Relaxed structures from a DFT study of C on P's site at the P core of the 90° Shockley partial in InP (F-43m)

They can include metastable forms and reference structures, such as a clean host or a free molecule. Learned potentials proposed many of the starting structures, and made any amorphous part.

The defect in the dipole's cell (CIn288P287, charge +1, net moment 2 μB), relaxed in r2SCAN:
576
Lattice="20.4103 -20.5032 0.021 22.9027 20.5032 -0.0398 0 0 16.707" pbc="T T T"
P 11.419 -10.679 0.015
P 21.14 -7.263 0.006
P 28.335 -7.234 0.005
In 8.951 -6.401 0.01
In 23.551 -6.397 0.004
In 30.739 -6.364 0.029
P 37.685 -3.919 0.012
P 8.857 -3.837 0.007
P 23.697 -3.837 0.002
P 30.88 -3.802 0.013
In 18.93 -2.987 0.004
In 26.107 -2.957 -0.004
P 3.563 -0.446 0.017
P 19.325 -0.447 0.007
In 8.168 0.441 0.034
P 36.883 2.92 -0.013
P 22.061 2.986 -0.004
P 15.006 3.109 -0.007
In 17.387 3.912 0.004
In 24.485 3.859 -0.009
P 24.596 6.415 -0.004
P 31.883 6.351 0.037
P 17.44 6.451 0.012
In 34.306 7.236 -0.016
In 19.836 7.288 0
In 27.02 7.255 -0.001
P 12.652 9.812 -0.008
P 19.841 9.836 0.007
P 27.051 9.818 -0.008
In 15.046 10.653 0.04
In 22.238 10.694 -0.009
In 29.474 10.66 0.004
P 29.44 13.23 -0.021
P 22.182 13.252 -0.017
In 17.39 14.045 0.003
In 24.585 14.098 -0.026
In 19.628 17.492 -0.032
In 31.887 3.77 0.104
P 15.005 13.194 0.099
In 14.557 0.6 0.207
In 33.259 -2.788 0.359
C 33.983 -0.649 0.892
In 12.045 0.634 1.426
P 35.728 -0.647 1.585
P 12.747 -3.719 1.943
In 12.671 -6.312 2.035
P 30.113 -0.507 1.976
In 25.39 0.442 1.998
In 40.833 0.437 2.031
P 11.436 3.065 2.005
In 6.751 3.904 2.027
In 13.8 3.974 2.048
In 9.064 7.309 2.036
In 23.221 17.509 2.041
P 22.849 20.058 2.023
P 17.629 -17.513 2.078
In 20.031 -16.651 2.083
P 19.915 -14.097 2.085
P 27.09 -14.059 2.073
In 15.028 -13.274 2.091
In 22.316 -13.237 2.084
P 15.039 -10.69 2.089
P 22.29 -10.682 2.086
P 29.451 -10.662 2.082
In 31.862 -9.874 2.092
In 10.216 -9.79 2.111
In 17.464 -9.829 2.093
In 24.689 -9.815 2.087
P 17.52 -7.259 2.1
P 24.73 -7.263 2.088
P 31.843 -7.345 2.096
P 10.234 -7.196 2.096
In 19.948 -6.406 2.096
In 27.131 -6.411 2.084
P 27.243 -3.858 2.075
P 5.216 -3.835 2.095
P 20.099 -3.844 2.103
In 36.466 -3.083 2.091
In 7.638 -2.963 2.127
In 22.529 -2.968 2.087
In 29.646 -3.037 2.07
In 15.281 -2.944 2.068
P 22.938 -0.427 2.065
In 4.75 0.433 2.107
In 18.248 0.43 2.132
P 4.397 2.978 2.065
P 18.497 2.983 2.095
P 25.705 2.99 2.065
In 35.537 3.718 2.058
In 28.167 3.815 2.065
In 20.898 3.854 2.092
P 35.51 6.317 2.058
P 21 6.41 2.091
P 28.242 6.384 2.08
P 13.846 6.498 2.087
In 30.682 7.214 2.135
In 16.255 7.285 2.1
In 23.405 7.276 2.087
P 16.246 9.825 2.122
P 23.434 9.835 2.083
P 30.707 9.802 2.094
In 18.639 10.674 2.097
In 25.846 10.685 2.08
P 18.585 13.222 2.097
P 25.807 13.25 2.067
In 20.969 14.091 2.075
In 28.223 14.101 2.07
P 20.838 16.645 2.055
In 34.214 -6.492 2.216
P 7.216 -0.412 2.215
P 15.855 -0.444 2.153
P 33.062 2.825 2.212
In 32.551 0.263 2.342
P 34.132 -3.967 2.413
P 12.179 -0.401 3.85
In 36.93 0.381 3.846
P 39.497 -0.431 4.019
In 28.894 0.42 4.008
In 11.603 -2.909 4.093
P 26.484 -0.436 4.121
In 1.123 0.431 4.139
P 36.833 2.946 4.124
P 14.907 2.986 4.126
P 7.917 3.127 4.143
In 39.267 3.815 4.113
In 10.305 3.978 4.097
P 10.264 6.505 4.124
P 24.436 16.643 4.134
In 19.616 17.545 4.117
P 21.231 -17.521 4.171
In 23.619 -16.65 4.172
P 16.272 -14.119 4.171
P 23.507 -14.101 4.174
In 18.689 -13.256 4.172
In 25.896 -13.238 4.172
P 11.422 -10.698 4.19
P 18.679 -10.692 4.175
P 25.858 -10.693 4.176
In 28.251 -9.852 4.174
In 13.833 -9.784 4.169
In 21.091 -9.832 4.175
P 21.146 -7.272 4.177
P 28.252 -7.318 4.178
P 13.863 -7.192 4.151
In 30.665 -6.572 4.192
In 16.315 -6.376 4.185
In 23.554 -6.4 4.174
In 9.024 -6.285 4.186
P 30.645 -4.058 4.165
P 37.683 -3.881 4.18
P 16.432 -3.808 4.197
P 23.699 -3.844 4.17
P 9.051 -3.67 4.184
In 3.934 -3.009 4.174
In 18.905 -2.97 4.187
In 26.111 -2.978 4.16
P 3.539 -0.46 4.155
P 19.346 -0.435 4.248
In 14.639 0.427 4.208
In 21.788 0.435 4.186
P 29.362 2.943 4.173
P 22.083 2.985 4.173
In 17.312 3.841 4.173
In 24.507 3.851 4.158
P 31.889 6.295 4.229
P 17.403 6.397 4.189
P 24.613 6.414 4.168
In 34.306 7.212 4.155
In 12.664 7.318 4.174
In 19.804 7.254 4.179
In 27.036 7.266 4.166
P 12.643 9.848 4.179
P 19.826 9.808 4.181
P 27.077 9.838 4.163
In 15.052 10.646 4.214
In 22.222 10.676 4.172
In 29.501 10.704 4.172
P 22.172 13.233 4.162
P 29.503 13.292 4.153
In 17.382 14.071 4.18
In 24.572 14.085 4.153
In 8.255 0.619 4.314
In 31.874 3.691 4.302
P 15.015 13.181 4.26
In 32.932 -3.106 4.509
P 32.288 -0.616 5.042
In 10.957 0.633 5.797
P 30.224 -0.628 5.924
P 36.136 -0.495 6.107
In 40.773 0.425 6.108
P 17.596 -17.521 6.246
In 29.598 -3.11 6.236
In 4.649 0.437 6.249
In 25.383 0.45 6.24
P 4.394 2.987 6.24
P 11.427 3.09 6.192
In 28.14 3.838 6.24
In 13.847 3.887 6.238
P 13.834 6.433 6.248
P 35.556 6.387 6.245
In 9.067 7.303 6.223
P 25.802 13.236 6.239
In 20.962 14.1 6.242
In 28.217 14.084 6.236
P 20.82 16.659 6.209
In 23.207 17.52 6.213
P 22.827 20.07 6.169
In 20.009 -16.665 6.254
P 19.902 -14.107 6.264
P 27.09 -14.059 6.27
In 15.067 -13.235 6.26
In 22.305 -13.248 6.265
P 15.054 -10.663 6.254
P 22.28 -10.691 6.268
P 29.452 -10.664 6.263
In 31.857 -9.855 6.294
In 10.218 -9.796 6.276
In 17.48 -9.821 6.262
In 24.678 -9.825 6.263
P 17.533 -7.258 6.259
P 24.713 -7.274 6.268
P 31.845 -7.323 6.305
P 10.232 -7.202 6.273
In 19.959 -6.405 6.265
In 27.115 -6.437 6.269
In 12.669 -6.32 6.26
P 5.205 -3.856 6.253
P 27.201 -3.886 6.265
P 20.112 -3.848 6.263
P 12.735 -3.723 6.26
In 7.623 -2.977 6.251
In 22.541 -2.976 6.261
In 36.5 -3.039 6.267
In 15.246 -2.921 6.303
P 7.053 -0.455 6.29
P 22.957 -0.437 6.269
In 18.097 0.436 6.312
P 18.476 2.979 6.264
P 25.693 2.997 6.255
In 20.89 3.842 6.255
In 35.632 3.819 6.258
In 6.755 3.904 6.262
P 20.997 6.401 6.264
P 28.236 6.4 6.26
In 30.677 7.225 6.291
In 16.235 7.269 6.277
In 23.405 7.264 6.254
P 16.236 9.813 6.301
P 23.432 9.825 6.257
P 30.705 9.808 6.262
In 18.633 10.663 6.266
In 25.845 10.672 6.251
P 18.583 13.212 6.259
In 34.239 -6.514 6.377
P 15.616 -0.375 6.412
P 33.219 2.91 6.429
P 34.188 -3.98 6.507
In 33.84 0.421 6.793
P 10.528 -0.472 8.063
In 37.357 0.406 8.147
In 29.173 0.421 8.184
P 21.223 -17.524 8.343
In 23.613 -16.655 8.349
In 25.895 -13.2 8.348
In 13.843 -9.81 8.349
P 13.893 -7.231 8.329
P 37.687 -3.923 8.348
P 16.481 -3.842 8.349
In 3.957 -2.995 8.345
In 11.278 -2.953 8.261
In 26.115 -2.956 8.348
P 39.747 -0.454 8.267
P 26.663 -0.432 8.263
In 1.103 0.425 8.321
In 21.755 0.437 8.334
P 36.877 2.936 8.336
P 7.939 2.997 8.323
P 22.066 2.986 8.348
P 29.399 2.966 8.311
P 15.006 3.11 8.347
In 39.287 3.847 8.313
In 10.283 3.947 8.296
In 24.491 3.857 8.341
P 24.599 6.413 8.348
P 10.256 6.476 8.307
In 34.311 7.23 8.34
In 12.663 7.279 8.335
P 12.65 9.812 8.346
P 27.053 9.814 8.345
In 22.235 10.696 8.343
P 29.441 13.223 8.332
P 22.177 13.255 8.333
In 17.39 14.036 8.349
In 24.581 14.099 8.325
P 24.45 16.66 8.302
In 19.631 17.494 8.314
P 16.28 -14.095 8.355
P 23.515 -14.099 8.351
In 18.697 -13.241 8.355
P 11.421 -10.684 8.37
P 18.677 -10.679 8.356
P 25.878 -10.654 8.352
In 21.091 -9.822 8.356
In 28.279 -9.805 8.35
P 21.142 -7.262 8.359
P 28.306 -7.256 8.359
In 8.95 -6.404 8.364
In 16.336 -6.402 8.351
In 23.553 -6.396 8.358
In 30.707 -6.414 8.382
P 30.782 -3.853 8.37
P 8.856 -3.838 8.361
P 23.704 -3.836 8.355
In 18.933 -2.987 8.356
P 3.555 -0.446 8.367
P 19.33 -0.447 8.357
In 8.166 0.439 8.388
In 17.385 3.916 8.357
P 31.889 6.34 8.39
P 17.438 6.456 8.365
In 19.834 7.291 8.352
In 27.024 7.25 8.351
P 19.837 9.84 8.357
In 15.046 10.648 8.395
In 29.477 10.651 8.354
In 31.88 3.756 8.468
P 15.003 13.19 8.455
In 14.556 0.6 8.561
In 33.187 -3.079 8.664
P 33.931 -0.608 9.259
In 12.044 0.635 9.78
P 36.01 -0.626 10.081
P 12.747 -3.72 10.296
In 25.394 0.441 10.342
P 17.625 -17.509 10.433
In 20.031 -16.651 10.436
P 19.914 -14.097 10.44
P 27.09 -14.06 10.426
In 15.028 -13.276 10.446
In 22.316 -13.238 10.439
P 15.038 -10.692 10.443
P 22.289 -10.683 10.441
P 29.451 -10.662 10.436
In 31.863 -9.875 10.449
In 17.464 -9.829 10.447
In 24.687 -9.816 10.443
P 24.726 -7.264 10.444
P 10.234 -7.199 10.449
In 19.948 -6.406 10.449
In 27.126 -6.412 10.445
In 12.671 -6.313 10.388
P 27.236 -3.857 10.437
P 5.213 -3.836 10.446
In 22.532 -2.969 10.439
In 15.281 -2.944 10.42
P 30.076 -0.497 10.374
P 22.94 -0.428 10.414
In 40.842 0.445 10.383
P 4.395 2.978 10.417
P 18.497 2.984 10.446
P 25.709 2.988 10.418
P 11.436 3.065 10.359
In 35.545 3.706 10.432
In 28.173 3.809 10.428
In 6.749 3.903 10.38
In 20.899 3.854 10.442
In 13.8 3.975 10.402
P 35.51 6.308 10.419
P 21 6.411 10.442
P 28.244 6.379 10.434
P 13.845 6.499 10.442
In 9.064 7.308 10.39
In 23.405 7.276 10.437
P 23.432 9.836 10.434
P 30.709 9.796 10.447
In 25.845 10.685 10.431
P 18.584 13.222 10.449
P 25.805 13.25 10.418
In 20.968 14.09 10.428
In 28.222 14.1 10.42
P 20.836 16.646 10.405
In 23.221 17.509 10.393
P 22.853 20.059 10.378
In 10.217 -9.793 10.464
P 17.52 -7.259 10.453
P 31.847 -7.343 10.454
P 20.101 -3.844 10.455
In 36.508 -3.139 10.456
In 7.635 -2.964 10.48
In 29.638 -3.033 10.466
P 15.857 -0.444 10.504
In 4.743 0.432 10.459
In 18.25 0.43 10.481
In 30.685 7.207 10.488
In 16.254 7.288 10.457
P 16.244 9.828 10.482
In 18.639 10.673 10.45
In 34.227 -6.513 10.593
P 7.21 -0.413 10.568
P 33.041 2.873 10.617
P 34.158 -3.981 10.797
In 32.384 0.399 11.064
P 12.181 -0.401 12.203
In 11.603 -2.909 12.445
P 39.552 -0.435 12.4
In 28.835 0.422 12.397
In 37.048 0.42 12.353
P 21.231 -17.52 12.525
In 23.62 -16.65 12.526
P 16.276 -14.11 12.529
P 23.509 -14.101 12.528
In 18.694 -13.251 12.528
In 25.897 -13.237 12.525
P 11.422 -10.699 12.545
P 18.679 -10.69 12.53
P 25.86 -10.691 12.53
In 13.833 -9.785 12.524
In 21.092 -9.831 12.53
In 28.254 -9.849 12.528
P 21.144 -7.272 12.532
P 28.256 -7.314 12.535
P 13.863 -7.193 12.505
In 16.314 -6.376 12.539
In 23.551 -6.402 12.531
In 9.024 -6.285 12.538
P 30.657 -4.05 12.541
P 16.431 -3.809 12.55
P 23.692 -3.846 12.528
P 9.05 -3.669 12.536
In 3.934 -3.009 12.527
In 18.904 -2.971 12.538
In 26.102 -2.984 12.525
P 3.538 -0.46 12.511
P 26.442 -0.438 12.487
In 1.122 0.432 12.498
In 21.785 0.435 12.533
P 29.361 2.94 12.542
P 14.908 2.985 12.479
P 22.082 2.986 12.523
P 36.847 2.966 12.504
P 7.916 3.127 12.496
In 17.313 3.84 12.525
In 39.282 3.83 12.478
In 24.506 3.851 12.51
In 10.304 3.979 12.451
P 17.404 6.396 12.542
P 24.612 6.414 12.518
P 10.264 6.506 12.478
In 34.308 7.21 12.517
In 12.664 7.319 12.529
In 19.805 7.254 12.531
In 27.036 7.266 12.518
P 12.644 9.85 12.536
P 19.826 9.809 12.534
P 27.076 9.838 12.514
In 22.222 10.676 12.524
In 29.5 10.706 12.523
P 22.171 13.234 12.515
P 29.502 13.293 12.504
In 17.392 14.053 12.544
In 24.572 14.085 12.506
P 24.435 16.643 12.488
In 19.632 17.531 12.483
In 30.67 -6.567 12.551
P 37.703 -3.9 12.556
P 19.344 -0.436 12.597
In 14.641 0.426 12.56
P 31.883 6.316 12.603
In 15.052 10.649 12.579
P 15.018 13.185 12.644
In 8.253 0.619 12.666
In 31.873 3.723 12.728
In 32.939 -3.087 12.9
P 32.282 -0.605 13.576
In 10.958 0.633 14.148
P 30.17 -0.631 14.309
P 36.079 -0.514 14.485
In 40.789 0.426 14.501
P 11.427 3.09 14.546
P 22.837 20.069 14.536
P 17.605 -17.52 14.608
In 20.016 -16.663 14.612
P 19.905 -14.105 14.619
P 27.092 -14.056 14.623
In 15.06 -13.243 14.619
In 22.308 -13.247 14.619
P 15.05 -10.668 14.609
P 22.282 -10.69 14.622
P 29.458 -10.657 14.618
In 10.217 -9.792 14.629
In 17.476 -9.824 14.617
In 24.68 -9.825 14.618
In 31.862 -9.844 14.65
P 17.53 -7.261 14.613
P 24.715 -7.274 14.623
P 10.231 -7.198 14.626
In 19.955 -6.407 14.619
In 27.118 -6.438 14.629
In 12.669 -6.319 14.613
P 5.206 -3.855 14.606
P 27.202 -3.89 14.625
P 20.104 -3.85 14.617
P 12.735 -3.723 14.613
In 29.602 -3.124 14.628
In 7.624 -2.976 14.604
In 22.532 -2.978 14.617
In 36.507 -3.042 14.63
P 7.054 -0.455 14.644
P 22.936 -0.437 14.625
In 4.651 0.439 14.603
In 25.352 0.457 14.606
P 4.395 2.989 14.594
P 18.476 2.978 14.616
P 25.685 3.001 14.611
In 20.89 3.841 14.608
In 28.133 3.841 14.605
In 35.607 3.798 14.64
In 6.756 3.907 14.615
In 13.848 3.886 14.591
P 13.835 6.432 14.602
P 20.997 6.401 14.616
P 28.231 6.405 14.615
P 35.55 6.372 14.604
In 9.069 7.308 14.577
In 16.237 7.265 14.632
In 23.405 7.264 14.607
P 23.432 9.825 14.609
P 30.701 9.823 14.618
In 18.636 10.659 14.624
In 25.845 10.673 14.603
P 18.589 13.206 14.625
P 25.802 13.237 14.592
In 20.967 14.096 14.6
In 28.217 14.085 14.588
P 20.829 16.654 14.576
In 23.214 17.518 14.573
P 31.855 -7.312 14.661
In 15.246 -2.922 14.655
In 18.099 0.435 14.664
In 30.666 7.245 14.657
P 16.24 9.809 14.659
In 34.235 -6.462 14.751
P 15.617 -0.376 14.765
P 33.22 2.835 14.824
P 34.18 -3.925 14.92
In 33.833 0.328 15.498
P 10.53 -0.471 16.415
In 29.136 0.423 16.542
In 37.305 0.365 16.535
In 11.279 -2.953 16.614
P 39.716 -0.459 16.635
P 26.636 -0.43 16.619
In 10.284 3.948 16.649
P 21.23 -17.522 16.699
In 23.618 -16.651 16.704
P 16.28 -14.1 16.709
P 23.52 -14.095 16.705
In 18.695 -13.243 16.709
In 25.9 -13.192 16.702
P 18.676 -10.68 16.71
P 25.889 -10.645 16.706
In 13.842 -9.809 16.703
In 21.09 -9.823 16.709
In 28.291 -9.786 16.704
P 13.892 -7.23 16.682
In 16.335 -6.402 16.705
P 16.479 -3.842 16.703
In 3.961 -2.996 16.701
In 1.113 0.427 16.682
In 21.746 0.439 16.694
P 7.94 2.998 16.676
P 29.397 2.97 16.666
In 39.284 3.84 16.669
P 10.257 6.477 16.66
In 12.664 7.28 16.688
P 24.455 16.658 16.66
